Calculated properties

1. LaNiRh2Ga4 (space group R-3m): r2SCAN nearest neighbours (Ni–Ga) 2.49 Å, nearest neighbours (Rh–Ga) 2.52 Å, nearest neighbours (La–Ga) 3.12 Å